First-principles data

Calculations on yttrium tungstate (P-1, #2) (compare: structure) with PBEsol against the same structure relaxed again yield a PBEsol energy above the lower-energy polymorph reported for this attempt of 32 meV per atom.